NaMnPO4 (Cmcm) / r²SCAN+U / energy above hull: 12 meV/atom / density: 3.60 g/cm³ [experiment: NaMnPO4 (natrophilite, Pnma): density 3.41 g/cm³ (natural mineral)]